Relaxed structures from a DFT study of TiF2 adsorbed on Al-terminated Al3Ti(110) precovered with 10.7 C per nm²

They can include metastable forms and reference structures, such as a clean host or a free molecule. Learned potentials proposed many of the starting structures, and made any amorphous part.

A slab (Al66C15F2Ti19), relaxed in rev-vdW-DF2 with the first 48 atoms held:
102
Lattice="10.842 0 0 -2.7105 12.9145 0 0 0 22.5" pbc="T T F"
Al 1.355 2.152 6
Al 4.066 2.152 6
Al 6.776 2.152 6
Al 9.487 2.152 6
Al -1.355 6.457 6
Al 1.355 6.457 6
Al 4.066 6.457 6
Al 6.776 6.457 6
Al -1.355 10.762 6
Al 1.355 10.762 6
Al 4.066 10.762 6
Al 6.776 10.762 6
Al 0 0 7.355
Ti 2.711 0 7.355
Al 5.421 0 7.355
Ti 8.132 0 7.355
Ti 0 4.305 7.355
Al 2.71 4.305 7.355
Ti 5.421 4.305 7.355
Al 8.132 4.305 7.355
Al 0 8.61 7.355
Ti 2.711 8.61 7.355
Al 5.421 8.61 7.355
Ti 8.131 8.61 7.355
Al 1.355 2.152 8.71
Al 4.066 2.152 8.71
Al 6.776 2.152 8.71
Al 9.487 2.152 8.71
Al -1.355 6.457 8.71
Al 1.355 6.457 8.71
Al 4.066 6.457 8.71
Al 6.776 6.457 8.71
Al -1.355 10.762 8.71
Al 1.355 10.762 8.71
Al 4.066 10.762 8.71
Al 6.776 10.762 8.71
Ti 0 0 10.066
Al 2.711 0 10.066
Ti 5.421 0 10.066
Al 8.132 0 10.066
Al 0 4.305 10.066
Ti 2.71 4.305 10.066
Al 5.421 4.305 10.066
Ti 8.132 4.305 10.066
Ti 0 8.61 10.066
Al 2.711 8.61 10.066
Ti 5.421 8.61 10.066
Al 8.131 8.61 10.066
Al -1.309 10.701 11.249
Al 4.144 10.708 11.19
Al 4.087 2.185 11.349
Al 1.343 10.708 11.332
Al 6.8 2.125 11.431
Al 9.511 2.22 11.407
Al 1.337 6.398 11.445
Al 6.675 6.439 11.401
Al 6.836 10.712 11.369
Al 1.391 2.062 11.531
C 9.456 4.393 11.528
Al 4.013 6.647 11.509
Al 9.399 6.641 11.607
Al 2.735 4.388 12.641
Ti 5.484 4.228 12.697
Al 5.607 8.548 12.77
Al 1.531 12.814 12.799
Al 7.002 12.868 12.803
C 8.275 1.389 12.899
Ti 0.11 4.19 12.898
Al 0.235 8.329 12.911
C 2.788 1.278 13.133
Ti 4.216 12.627 13.069
Al 8.124 4.44 13.164
Ti 2.998 9.447 13.249
Ti -1.221 12.547 13.246
C 3.971 7.617 13.394
C 6.596 5.761 13.486
Ti 8.601 9.48 13.475
C 1.341 5.767 13.556
C -1.399 7.4 13.654
Al 6.856 2.208 14.143
Al 4.253 2.26 14.108
C 6.837 8.98 14.249
C 4.045 10.884 14.225
C 5.54 0.728 14.31
Al 1.403 2.147 14.29
C 3.936 4.24 14.251
Al 7.594 7.198 14.297
C 0.021 0.732 14.389
Al 9.493 2.186 14.406
C 9.631 4.135 14.419
Al 4.758 6.096 14.398
C 1.415 8.947 14.36
Al 2.361 7.269 14.55
C -1.391 10.909 14.575
Al -0.474 5.973 14.72
Al 5.919 10.637 14.692
Al 0.512 10.601 14.793
Ti 2.171 4.7 15.154
Al 2.675 11.904 15.261
Al 7.999 11.95 15.42
F 1.757 2.809 15.958
F 0.453 5.827 16.223

A slab (Al66C15F2Ti19), relaxed in rev-vdW-DF2 with the first 48 atoms held:
102
Lattice="10.842 0 0 -2.7105 12.9145 0 0 0 22.5" pbc="T T F"
Al 1.355 2.152 6
Al 4.066 2.152 6
Al 6.776 2.152 6
Al 9.487 2.152 6
Al -1.355 6.457 6
Al 1.355 6.457 6
Al 4.066 6.457 6
Al 6.776 6.457 6
Al -1.355 10.762 6
Al 1.355 10.762 6
Al 4.066 10.762 6
Al 6.776 10.762 6
Al 0 0 7.355
Ti 2.711 0 7.355
Al 5.421 0 7.355
Ti 8.132 0 7.355
Ti 0 4.305 7.355
Al 2.71 4.305 7.355
Ti 5.421 4.305 7.355
Al 8.132 4.305 7.355
Al 0 8.61 7.355
Ti 2.711 8.61 7.355
Al 5.421 8.61 7.355
Ti 8.131 8.61 7.355
Al 1.355 2.152 8.71
Al 4.066 2.152 8.71
Al 6.776 2.152 8.71
Al 9.487 2.152 8.71
Al -1.355 6.457 8.71
Al 1.355 6.457 8.71
Al 4.066 6.457 8.71
Al 6.776 6.457 8.71
Al -1.355 10.762 8.71
Al 1.355 10.762 8.71
Al 4.066 10.762 8.71
Al 6.776 10.762 8.71
Ti 0 0 10.066
Al 2.711 0 10.066
Ti 5.421 0 10.066
Al 8.132 0 10.066
Al 0 4.305 10.066
Ti 2.71 4.305 10.066
Al 5.421 4.305 10.066
Ti 8.132 4.305 10.066
Ti 0 8.61 10.066
Al 2.711 8.61 10.066
Ti 5.421 8.61 10.066
Al 8.131 8.61 10.066
Al 6.586 2.13 11.293
Al 1.448 6.436 11.327
Al 6.804 6.49 11.328
Al -1.421 10.606 11.344
Al 1.35 10.781 11.293
Al 4.102 10.776 11.333
Al 6.733 10.811 11.435
Al 3.953 2.112 11.469
Al 9.307 2.202 11.514
Al 4.064 6.466 11.464
Al -1.245 6.571 11.455
Al 1.264 2.211 11.605
C 9.475 4.481 11.67
Al 0.258 8.597 12.556
Ti 5.605 4.36 12.707
Ti 3.018 8.821 12.747
Ti 8.384 8.537 12.849
Ti 4.949 12.878 12.8
Al 2.298 12.823 12.852
Al 10.386 0.031 12.954
Al 5.656 8.141 12.992
Al 2.691 4.187 13.187
Ti -0.345 12.154 13.164
C 3.369 1.062 13.28
Al 8.167 4.784 13.32
Ti -0.002 4.961 13.308
C -1.079 10.003 13.337
C 9.072 1.461 13.402
C 6.658 6.129 13.405
C 3.723 10.764 13.36
C 1.068 3.065 13.547
C 3.939 7.19 13.496
C -0.959 7.122 13.572
Al 7.373 2.356 13.887
Al 2.052 6.791 14.127
C 1.452 8.701 14.194
Al 5.592 10.651 14.203
C 6.179 0.868 14.294
Al 4.654 2.137 14.346
C 4.39 4.056 14.269
C 6.917 9.188 14.287
Al 1.836 10.636 14.333
Al 1.769 1.442 14.382
Al 10.171 2.663 14.44
C -1.865 12.595 14.422
Al 4.906 5.935 14.703
Al 8.454 10.694 14.696
C 9.519 4.429 14.78
Ti -0.405 8.678 14.914
Al 7.038 7.318 15.218
Al 3.756 12.11 15.312
Al 9.332 6.208 15.435
F -1.594 9.934 16.114
F -0.427 7.22 16.437

A slab (Al66C15F2Ti19), relaxed in rev-vdW-DF2 with the first 48 atoms held:
102
Lattice="10.842 0 0 -2.7105 12.9145 0 0 0 22.5" pbc="T T F"
Al 1.355 2.152 6
Al 4.066 2.152 6
Al 6.776 2.152 6
Al 9.487 2.152 6
Al -1.355 6.457 6
Al 1.355 6.457 6
Al 4.066 6.457 6
Al 6.776 6.457 6
Al -1.355 10.762 6
Al 1.355 10.762 6
Al 4.066 10.762 6
Al 6.776 10.762 6
Al 0 0 7.355
Ti 2.711 0 7.355
Al 5.421 0 7.355
Ti 8.132 0 7.355
Ti 0 4.305 7.355
Al 2.71 4.305 7.355
Ti 5.421 4.305 7.355
Al 8.132 4.305 7.355
Al 0 8.61 7.355
Ti 2.711 8.61 7.355
Al 5.421 8.61 7.355
Ti 8.131 8.61 7.355
Al 1.355 2.152 8.71
Al 4.066 2.152 8.71
Al 6.776 2.152 8.71
Al 9.487 2.152 8.71
Al -1.355 6.457 8.71
Al 1.355 6.457 8.71
Al 4.066 6.457 8.71
Al 6.776 6.457 8.71
Al -1.355 10.762 8.71
Al 1.355 10.762 8.71
Al 4.066 10.762 8.71
Al 6.776 10.762 8.71
Ti 0 0 10.066
Al 2.711 0 10.066
Ti 5.421 0 10.066
Al 8.132 0 10.066
Al 0 4.305 10.066
Ti 2.71 4.305 10.066
Al 5.421 4.305 10.066
Ti 8.132 4.305 10.066
Ti 0 8.61 10.066
Al 2.711 8.61 10.066
Ti 5.421 8.61 10.066
Al 8.131 8.61 10.066
Al 4.099 2.178 11.34
Al -1.324 10.684 11.254
Al 1.313 10.727 11.272
Al 4.145 10.665 11.284
Al 6.836 10.702 11.348
Al 6.817 2.181 11.407
Al 9.527 2.241 11.394
Al 6.653 6.46 11.43
Al 1.4 2.049 11.539
C 9.46 4.397 11.531
Al 1.343 6.391 11.48
Al 4.008 6.585 11.476
Al 9.371 6.614 11.599
Ti 5.474 4.198 12.712
Al 2.728 4.352 12.657
Al 1.51 12.786 12.749
Al 5.462 8.601 12.806
Ti 4.235 12.732 12.841
Al 7.032 12.891 12.776
C 8.303 1.421 12.864
Ti 0.106 4.17 12.922
Al 0.127 8.299 12.918
Ti 2.813 9.095 12.945
C 2.793 1.248 13.142
Al 8.112 4.416 13.167
Ti -1.215 12.526 13.239
C 3.911 7.461 13.369
C 6.574 5.723 13.506
Ti 8.522 9.478 13.472
C 4.07 10.689 13.502
C 1.323 5.705 13.595
C -1.465 7.367 13.669
Al 4.292 2.185 14.104
C 5.592 0.597 14.204
Al 6.873 2.15 14.17
C 6.754 8.978 14.248
Al 1.417 2.114 14.302
C 3.917 4.168 14.273
Al 7.522 7.2 14.292
C 1.392 8.873 14.321
C 0.023 0.723 14.381
Al 9.48 2.168 14.436
C 9.614 4.115 14.421
Al 4.735 6.022 14.431
Al 5.866 10.71 14.447
Al 2.335 7.207 14.633
C -1.421 10.88 14.579
Al -0.51 5.949 14.738
Al 0.499 10.553 14.707
Al 2.819 11.618 14.916
Ti 2.165 4.644 15.182
Al 7.949 11.934 15.385
F 1.741 2.768 15.98
F 0.404 5.817 16.244

A slab (Al66C15Ti18), relaxed in rev-vdW-DF2 with the first 48 atoms held:
99
Lattice="10.842 0 0 -2.7105 12.9145 0 0 0 22.5" pbc="T T F"
Al 1.355 2.152 6
Al 4.066 2.152 6
Al 6.776 2.152 6
Al 9.487 2.152 6
Al -1.355 6.457 6
Al 1.355 6.457 6
Al 4.066 6.457 6
Al 6.776 6.457 6
Al -1.355 10.762 6
Al 1.355 10.762 6
Al 4.066 10.762 6
Al 6.776 10.762 6
Al 0 0 7.355
Ti 2.711 0 7.355
Al 5.421 0 7.355
Ti 8.132 0 7.355
Ti 0 4.305 7.355
Al 2.71 4.305 7.355
Ti 5.421 4.305 7.355
Al 8.132 4.305 7.355
Al 0 8.61 7.355
Ti 2.711 8.61 7.355
Al 5.421 8.61 7.355
Ti 8.131 8.61 7.355
Al 1.355 2.152 8.71
Al 4.066 2.152 8.71
Al 6.776 2.152 8.71
Al 9.487 2.152 8.71
Al -1.355 6.457 8.71
Al 1.355 6.457 8.71
Al 4.066 6.457 8.71
Al 6.776 6.457 8.71
Al -1.355 10.762 8.71
Al 1.355 10.762 8.71
Al 4.066 10.762 8.71
Al 6.776 10.762 8.71
Ti 0 0 10.066
Al 2.711 0 10.066
Ti 5.421 0 10.066
Al 8.132 0 10.066
Al 0 4.305 10.066
Ti 2.71 4.305 10.066
Al 5.421 4.305 10.066
Ti 8.132 4.305 10.066
Ti 0 8.61 10.066
Al 2.711 8.61 10.066
Ti 5.421 8.61 10.066
Al 8.131 8.61 10.066
Al 9.398 6.396 11.188
Al 6.608 2.101 11.314
Al 6.777 6.479 11.281
Al 1.412 6.593 11.346
Al -1.425 10.714 11.293
Al 1.402 10.759 11.271
Al 4.12 10.802 11.346
Al 6.744 10.837 11.447
Al 3.996 2.019 11.524
Al 1.3 2.234 11.549
Al 9.338 2.174 11.515
Al 4.069 6.469 11.534
C 9.487 4.34 11.607
Ti 5.733 4.36 12.695
C -0.323 7.043 12.653
Ti 8.549 8.438 12.767
Ti 5.1 12.899 12.834
Al 10.551 0.139 12.916
Ti 3.177 8.846 12.882
Ti 0.196 4.863 12.979
Al 5.819 8.147 12.989
Al 0.374 8.884 13.016
Al 2.451 12.678 12.98
C -1.144 10.07 13.184
C 3.523 0.954 13.339
Al 2.855 4.206 13.279
C 6.898 6.189 13.343
Al 8.313 4.762 13.352
C 3.756 10.824 13.377
Ti -0.209 11.985 13.354
C 9.219 1.518 13.47
C 1.227 3.029 13.501
C 4.16 7.173 13.576
Al 7.476 2.364 13.883
C 6.328 0.861 14.343
Al 1.88 1.406 14.333
Al 4.794 2.108 14.336
C 4.592 4.054 14.311
Al 2.308 6.766 14.297
C 1.746 8.634 14.332
C 7.006 9.203 14.313
Al 5.588 10.598 14.258
Al 8.342 10.736 14.402
C -1.783 12.58 14.444
Al -0.53 2.819 14.461
C 9.841 4.712 14.602
Al 5.225 5.936 14.733
Al -0.879 6.675 14.71
Al 2.021 10.547 14.667
Al 7.386 7.366 15.14
Al 3.934 12.179 15.446
